Computed values

| crystal | space group | case | method | remark | result |
|---|---|---|---|---|---|
| (001) TiO$_2$/SiO$_2$ SL (anatase) | - | cation planes alternating 5 then 1, zero-stress cell, C2, axes taken from the ideal anatase cell, a ≤ b | DFT (LDA) | the same calculation in r2SCAN+rVV10 missed its lab check; functionals give different space groups | frequency of the soft mode polarized along a 263 cm⁻¹; polar soft-mode frequency ω$_{SM}$ along b 263 cm⁻¹; soft-mode wavenumber along c 407 cm⁻¹; fractional soft-mode contribution to ε$_{ion}$ along a 0.16; ratio of the soft-mode dielectric strength to the ionic permittivity along b 0.16; c-axis soft-mode contribution normalized to the c-axis ionic dielectric constant 0.88 |
| gaseous AgO | - | name: silver monoxide | CCSD(T)//ωB97X-D3(BJ) | - | EA_ad 1.29 eV |
| thermal (non-plasma) ALD of TiSi$_2$ on the Si/Ti-terminated C54-TiSi$_2$(131) surface (lattice axes a < b < c), Ti(CH$_3$)Cl$_3$ first, then SiH$_2$Cl$_2$ | - | doses: 10 Pa for 2 s then 100 Pa for 10 s, with 5 s purges | a mean-field microkinetic model on RPBE//rev-vdW-DF2 (worse than guessing on published processes) | this model missed its lab check; growth from the precursor alone may be false; the model has no sink for the precursor's carbon, so any that stays limits growth; saturation is unsure, as dense layers rebuild the surface; no growth of TiSi2, with solid C favoured; that may be false, as this functional puts deposition too far uphill | net growth per cycle of silicon at a deposition temperature of 100 °C 0.0051 atoms/nm²; net growth per cycle of titanium at a deposition temperature of 100 °C 0.00 atoms/nm²; net growth per cycle of silicon at a deposition temperature of 200 °C 0.0056 atoms/nm²; net growth per cycle of titanium at a deposition temperature of 200 °C 0.00 atoms/nm²; net growth per cycle of silicon at a deposition temperature of 300 °C 0.00 atoms/nm²; net growth per cycle of titanium at a deposition temperature of 300 °C 0.00 atoms/nm² |
| gas-phase oxidative addition MoHCp(CO)2 + N2H4 → MoH(NH2)2Cp(CO)2 | - | - | ωB97M-V//ωB97X-D3(BJ) | this method missed its lab check on transition metals' reaction enthalpies | enthalpy change of the reaction at 298 K -140.8 kJ mol⁻¹; Gibbs free energy of the products relative to the reactants at 100 °C and 1 bar -79.0 kJ mol⁻¹; Gibbs free energy of the products relative to the reactants at 200 °C and 1 bar -63.0 kJ mol⁻¹; Gibbs free energy of the products relative to the reactants at 300 °C and 1 bar -47.5 kJ mol⁻¹; Gibbs free energy of the products relative to the reactants at 400 °C and 1 bar -32.4 kJ mol⁻¹ |
| O vacancy with added H and OH near the interface of SiO2 on Si0.75Ge0.25(001) strained to Si | - | 0.3 angstroms inside the Si$_{0.75}$Ge$_{0.25}$ from interface 1 | DFT (r2SCAN) | one site in one model; this method missed its lab check | Si-H bond length, charge state 0 1.511 Å; harmonic wavenumber of the Si-H stretching vibration for charge state 0 2013 cm⁻¹; anharmonic silicon-hydrogen stretching wavenumber, charge 0 1930 cm⁻¹; harmonic Si-D bond-stretching wavenumber, charge state q = 0 1448 cm⁻¹; anharmonic Si-D stretch wavenumber at charge state 0 1405 cm⁻¹ |
| sapphire (Al$_2$O$_3$) | - | mercury atom occupying an aluminum lattice site (Hg$_\text{Al}$), M$_{tot}$ = 1 μ_B at q = 0, M$_{tot}$ = 0 μ_B at q = -1 | DD-r²SCAN | such values missed their lab check | photoluminescence linewidth at 0 K for recombination of a conduction-band electron with the defect in charge state 0 0.60 eV; free-to-bound emission linewidth at 0 K (hole capture in charge state -1) 0.55 eV |
| body-centered tetragonal NbO$_2$ | I4$_1$/a | fluorine atom occupying an oxygen lattice site (F$_\text{O}$), occupying 16f with 3 Nb neighbours at an average 2.08 Å | DD-RSH-CAM | a lower state may be missing; a further charge may be stable; this method missed its lab check | maximum stable charge state, q$_{max}$ 1 e; minimum stable charge state 0.00 e |
| baddeleyite-type HfO$_2$ | - | rhodium interstitial (Rh$_\text{i}$), ground-state structure at each charge state q | DD-r²SCAN | not checked against measurements | lowest of the three principal elastic dipole components, charge -1, Fermi level pinned to the VBM (positive = lattice dilation) 6.9 eV; intermediate principal value of the elastic dipole tensor (positive = expansive) for charge state -1, Fermi level at the VBM 14.6 eV; largest elastic dipole eigenvalue at charge -1, Fermi energy at the valence-band maximum (positive if the lattice expands) 19.7 eV |
| the reaction HCOOH* → HCO* + OH* on Mo(321) precovered with 7.2 Cl per nm² | - | 1.11 nm² cell | harmonic transition-state theory on RPBE//rev-vdW-DF2 | - | log10 of the reverse rate constant in s⁻¹ at 300 °C, per site at unit coverages -5.2 |
| Ta_Ti at the 180° (100) domain wall in tetragonal BaTiO$_3$ | - | coherently strained on SrTiO$_3$, defect in the +1 charge state at (0.5, 0.5, 0.5) of the non-polar reference cell, areal defect density on the wall 1/65 Å⁻², flat-wall migration | PBEsol on r²SCAN+rVV10 geometries | not checked against measurements; uncorrected for its images' field, which can attract the wall | ΔE‡ of the domain-wall step through the defect, easier direction 0.235 eV; domain-wall step barrier through the defect, harder direction 0.236 eV |
| Si-Br bond scission by HF in the halogen-etched Si model cluster Si(SiH$_3$)$_3$-Br in water | - | associative path, 1 extra explicit water, 1 M etchant | DLPNO-CCSD(T)/CBS//B3LYP-D4 plus ωB97M-V/SMD solvation | this method missed its lab check | free energy of activation ΔG$_{act}$ (25 °C, max. rise from reactants or any prior minimum) 50.3 kJ mol⁻¹; log10 of the Eyring rate constant per bond (s⁻¹) at 25 °C and 1 M etchant 4.0 |
| body-centered cubic Nb | - | rhenium at a substitutional site (Re$_\text{Nb}$) | RPBE | the same calculation in PBEsol missed its lab check | isotropic elastic dipole (positive for lattice expansion) -4.5 eV |
| GaF$_3$ (01$\bar{1}$2) facet at its site of sixfold coordination | - | ligand transfer F* + SiHCl(CH3)2 → Cl* + SiHF(CH3)2, which hands Cl to a top Ga atom (originally bonded to 6 F), cell area 2.01 nm² | HSE06-D3(BJ)//r²SCAN+rVV10 | r2SCAN+rVV10 missed its lab check on barriers; a lower path may exist | E$_a$ from the adsorbed state 0.96 eV; transition-state energy relative to the separated reactants -0.14 eV; backward barrier from the adsorbed product state 1.69 eV |
| pristine cobalt (0001) substrate | - | O atom (in C11H10Co2O5; bonded to C; O-C 1.18 Å) of the adsorbed product of the step CCTBA → CO* + C11H10Co2O5* (CCTBA dissociates at its Co-C bond), θ = 1.19 nm⁻² | PBEsol ΔSCF on r²SCAN+rVV10 geometries | its lab check passed, but had no case like this; the product may have lower forms | O 1s core-level binding energy relative to E$_F$ (calibrated against one experimental peak) 531.28 eV |
| GaN (0001) bearing three Cl atoms for each four Ga atoms of the top layer | - | one impact of a neutral 5 eV H atom, polar angle 0°, aim 0.1 Å from highest Ga, trajectory clearing an Cl at 1.8 Å above the top by 1.78 Å and an Cl at 1.8 Å above the top by 1.85 Å, T$_{slab}$ = 0 K | r²SCAN molecular dynamics | not checked against measurements; one trajectory, not a mean | number of ruptured substrate bonds in the final configuration 0.00 |
| zinc-blende InP | F$\bar{4}$3m | vacancy–magnesium complex (V$_\text{P}$–Mg$_\text{In}$), charge +2, atom: P with 1 Mg at 2.44 Å and 3 In at 2.53 to 2.57 Å, 2.4 Å from the defect | PBEsol ΔSCF on r²SCAN geometries | such values missed their lab check, which had only other elements; one k-point can split like atoms by about 0.3 eV | binding-energy shift of the P 2p photoemission peak from its position in the defect-free material 0.10 eV |